ordered CaCuP0.5As0.5 in P-6m2, neutral phosphorus vacancy (V_{P}), 24-atom cell / GGA-PBEsol (remark: doubtful) / N(E) within ~0.4 eV of E_F: 0.294 states/eV per atom
Al3Hf2Zr2 in P6/mmm, niobium at the zirconium position (Nb_{Zr}), 1 in 12 / r²SCAN+SOC (remark: doubtful: it includes the strain energy of another functional's geometry) / ΔE_sub: 0.66 eV